## MoN2 (space group Fd-3m)
DD-r2SCANH with spin-orbit coupling results
calculated band-gap energy: 0.66 eV